First-principles data

crystal  method  electron affinity [eV]
⅔ H + ⅓ SH on Si(111) at −2% strain  VASP (HSE06)  4.08